According to r²SCAN, Sn₃Au₂Sr (C2/m, #12) has a nearest neighbours (Au–Sn) of 2.78 Å and a nearest neighbours (Sr–Au) of 3.28 Å.

According to r²SCAN, CoCrP₂ (Pmc2₁, #26) has a nearest neighbours (Co–P) of 2.22 Å and a nearest neighbours (Cr–P) of 2.30 Å.